Q: What does EV93 give for a neutral Cd antisite on the Sn site in rhombohedral ordered CdSn₀.₅Si₀.₅O₃ in R3 (40-site supercell)?
A: The total magnetization of the cell is 1.997 μ_B and the highest spin moment of any atom is 0.231 μ_B.

Q: What does PBE0 give for an Al-on-Ga substitution in tetragonal GaLiSe₄Zn₂ in I4̄2m (1 of 4 replaced)?
A: The calculated largest eigenvalue gap in the neighborhood of the Fermi level is 3.423 eV and the calculated occupied-unoccupied gap is 3.423 eV.

Q: What does r2SCAN+D3(BJ) give for Sn3Se4S2 in Cm?
A: The conduction-band effective mass is 0.53 m₀.

Q: What does MACE-MPA-0 (machine-learned potential) give for hexagonal Co₅Cu in P6̄m2?
A: The compression modulus is 183 GPa.

Task: estimate the B3LYP result for a neutral vacancy on the Ge sublattice (site 1 of 2) in monoclinic GeNO₂ in Pm (32-site supercell).
Answer: calculated occupied-unoccupied gap 2.679 eV, total magnetization of the cell 4 μ_B and highest spin moment of any atom 0.888 μ_B

Q: What does r2SCAN meta-GGA give for In substituting for Ge (site 1 of 6) in Ge3Si in R3m (1 in 24)?
A: The unit cell dimension a is 3.978 Å, the unit-cell edge length c is 39.20 Å, the mean dopant–neighbour distance over the 4 closest atoms is 2.558 Å and the lattice volume change on a per-atom basis is 1.531 %.

Q: What does DFT (PBEsol) give for a rhombohedral ordered YGa₁.₅Al₁.₅(0001) slab in R3̄m (9.3-Å-thick slab) (remark: doubtful)?
A: The DOS within ~0.2 eV of E_F is 0.629 states/eV per atom.

Task: estimate the HSE06 hybrid DFT result for an orthorhombic MoNi₅(100) slab in Cmmm (5.3-Å-thick slab) (remark: doubtful: it includes the strain energy of another functional's geometry).
Answer: surface formation energy 2.62 J m⁻²

Q: What does HISS give for monoclinic IN₂Sr₂ in C2/c?
A: The DOS within ~0.4 eV of E_F is 0.149 states/eV per atom.

Task: estimate the AM05 result for cubic Cr₄HfMo in F4̄3m.
Answer: DOS within ~0.4 eV of E_F 1.119 states/eV per atom

Q: What does r2SCAN meta-GGA give for a neutral P antisite on the In site in orthorhombic ordered In₀.₅Ga₀.₅P₀.₇₅As₀.₂₅ in Amm2 (32-site supercell)?
A: The average nearest-neighbor outward relaxation at the defect site is -0.106 Å and the largest displacement magnitude among host-lattice atoms is 0.340 Å.

Task: estimate the HSE06 hybrid DFT result for hexagonal Ir₃Y₂Zr in P6₃/mmc (remark: doubtful: it includes the strain energy of another functional's geometry).
Answer: E_form -0.99 eV atom⁻¹

Task: estimate the MACE-MPA-0 (machine-learned potential) result for a neutral Si antisite on the Sn site in hexagonal ordered Nb₂CSi₀.₅Sn₀.₅ in P6̄m2 (supercell size: 32 atoms, reference: pure elements).
Answer: E_f -0.25 eV

Q: What does r2SCAN meta-GGA give for monoclinic Cr₅W in C2/m?
A: The volume per atom is 12.2 Å³/atom.

Task: estimate the r2SCAN meta-GGA result for a vanadium-on-Zr substitution in rhombohedral ordered Zr₀.₇₅Ti₀.₂₅Se₂ in R3̄m (1 of 6 replaced) (remark: doubtful: the moment doesn't fit the electron count, so bands are partly filled on this k-mesh).
Answer: total magnetization of the cell 1.187 μ_B and highest spin moment of any atom 1.458 μ_B

Task: estimate the HISS result for a neutral S antisite on the Se site (site 2 of 2) in a sheet of S₂Se₄Zr₃ (27-site supercell).
Answer: electron affinity (EA) 4.96 eV

Task: estimate the DFT (PBEsol) result for a (001) film of Au₆Cu₅In (film thickness ~13 Å, {110}-oriented with respect to the parent cubic axes, Ni in place of the outermost Au).
Answer: mean NN distance 2.545 Å, out-of-plane distance between the outermost atoms 10.66 Å and distance from a substituted site to the nearest host atom in the film 2.440 Å

Task: estimate the PBEsol+D3(BJ) result for a Ge-on-As substitution in tetragonal As₂CdCs₂Sr in P4̄m2 (1 of 16 replaced) (remark: doubtful: it includes the strain energy of another functional's geometry).
Answer: substitution energy E_sub 1.80 eV

Q: What does DFT (PBEsol) give for a monoclinic ordered In₀.₅Al₀.₅P₀.₂₅Sb₀.₇₅(010) slab in Cm (4.4-Å-thick slab)?
A: The surface formation energy is 0.47 J m⁻².

Task: estimate the DFT (PBEsol) result for a tetragonal Ca₅Mg₄Y(101) slab in P4/mmm (11.4-Å-thick slab).
Answer: surface formation energy 0.71 J m⁻²

Q: What does DFT (PBEsol) give for monoclinic BaMgN₄ in C2?
A: The volume per atom is 15.0 Å³/atom.

Q: What does DFT (PBEsol) give for the (11-20) surface of SrZrPI in R3m (8.1 Å film)?
A: The surface formation energy is 0.70 J m⁻².

Task: estimate the DFT (PBEsol) result for a neutral Al-on-P antisite (site 3 of 4) in In5AlP6 in Pmm2 (24-atom cell).
Answer: calculated occupied-unoccupied gap 0.000 eV

Task: estimate the r2SCAN meta-GGA result for Sb substituting for Ti in NiAs-type TiSe in P63/mmc (1 in 18).
Answer: unit cell dimension a 3.480 Å, unit-cell edge length c 6.810 Å and lattice volume change on a per-atom basis 3.849 %

Task: estimate the BEEF-vdW result for a Se-on-Cl substitution (site 3 of 6) in triclinic Cl₃Fe in P1 (1 of 24 replaced).
Answer: total magnetization of the cell 1 μ_B and highest spin moment of any atom 3.660 μ_B

Task: estimate the HSE06 hybrid DFT result for a neutral vacancy on the Sc sublattice in trigonal Al₃Pd₂Sc₃Si in P31m (supercell size: 54 atoms, reference: pure elements) (remark: doubtful: it includes the strain energy of another functional's geometry).
Answer: E_f 3.00 eV

Q: What does rev-vdW-DF2 give for a (110) film of FeSi (ca. 14 Å thick)?
A: The electron work function is 5.16 eV.

Task: estimate the r2SCAN+rVV10 result for the (010) surface of BaHOBr in Pnma (10.8 Å film).
Answer: surface formation energy 0.46 J m⁻²

Task: estimate the HISS result for an orthorhombic O₃SnZn(010) slab in Pnc2 (3.9-Å-thick slab).
Answer: electron affinity (EA) 4.57 eV

Q: What does r2SCAN meta-GGA give for monoclinic ordered Tl₂CSe₀.₅S₂.₅ in C2?
A: The Tl₂CS₃–Tl₂CSe₃ mixing energy (C2/c endmembers as reference) is -2.026 meV per atom.

Task: estimate the PET-MAD-S 1.6 (machine-learned potential) result for monoclinic Ca₂N₂S in C2/c.
Answer: volume per atom 17.6 Å³/atom

Q: What does r2SCAN+D3(BJ) give for a tetragonal InTa₃(110) slab in P4/mmm (9.6-Å-thick slab)?
A: The DOS within ~0.2 eV of E_F is 0.763 states/eV per atom.